Calculated properties

compound; symmetry; case; method; result
As1 Ga1 In1 P1; R3m, No. 160; biaxially strained by +1% in the (0001) plane; PET-OMat-S (machine-learned potential); "strain energy per atom 2.086 meV atom⁻¹; ⟨σ_∥⟩ (tension positive) 1.306 GPa"
ordered Ta₀.₅Nb₀.₅N; P6̄m2, No. 187; +3.6% biaxial strain in (101̄0), no Poisson relaxation; PET-OMat-S (machine-learned potential); "strain energy per atom 61.89 meV atom⁻¹; ⟨σ_∥⟩ (tension positive) 23.62 GPa"
As1 F1 Sr2; P4/mmm, No. 123; biaxially strained by -1% in the (001) plane; PBEsol; "strain energy per atom 2.615 meV atom⁻¹; ⟨σ_∥⟩ (tension positive) -1.546 GPa"
GeSi3O8; Cmmm; +1.6% biaxial strain in the (001) plane; rigid-ion Morse (force field); "strain energy per atom 5.516 meV atom⁻¹; ⟨σ_∥⟩ (tension positive) 6.111 GPa"
Te2 W1; -; two-dimensional structure, +3% in-plane biaxial strain; MACE-MPA-0 (machine-learned potential); "strain energy per atom 27.26 meV atom⁻¹; mean normal membrane stress (tension positive) 3.672 N/m"
Mg7 Ta1; Fm3̄m, No. 225; [001] axis strained uniaxially by +2%; EAM (force field); "strain energy per atom 0.892 meV atom⁻¹; stress along the uniaxial loading direction (positive for tension) 0.679 GPa"
Ge1 Sb1 Sc1 Se2 Te2; I4̄m2, No. 119; [001] axis strained uniaxially by +2.4%; PBE; "strain energy per atom 5.155 meV atom⁻¹; stress along the uniaxial loading direction (positive for tension) 2.304 GPa"
Al1 Ga3 In3 Sb7; R3m, No. 160; [0001] axis strained uniaxially by -3%; CHGNet 0.3.0 (machine-learned potential); "strain energy per atom 1.579 meV atom⁻¹; stress along the uniaxial loading direction (positive for tension) -0.496 GPa"
B3 Co4; C2/c, No. 15; under uniaxial strain of +1% in the [001] direction, other dimensions fixed; PET-OMat-S (machine-learned potential); "strain energy per atom 1.004 meV atom⁻¹; stress along the uniaxial loading direction (positive for tension) 3.831 GPa"
3R-MoS2; R3m; +0.75% biaxial strain in the (0001) plane; MACE-MPA-0+D3(BJ) (machine-learned potential); "strain energy per atom 2.306 meV atom⁻¹; ⟨σ_∥⟩ (tension positive) 2.762 GPa"
wurtzite CdSe; P6₃mc, No. 186; [0001] axis strained uniaxially by +1.5%; optB88-vdW; "strain energy per atom 1.177 meV atom⁻¹; stress along the uniaxial loading direction (positive for tension) 0.843 GPa"
KAg3Se2; C2/m; -1.5% biaxial strain in the (010) plane; r²SCAN; "strain energy per atom 2.228 meV atom⁻¹; ⟨σ_∥⟩ (tension positive) -0.952 GPa"